{"compound": "LiNO3", "space_group": "R-3", "method": "r²SCAN+rVV10", "magnetization M [μB/atom]": 0.00}
{"compound": "GeSi3", "space_group": "P-3m1", "system": "(01-11) surface", "method": "r2SCAN", "γ_surf [J/m²]": 1.31}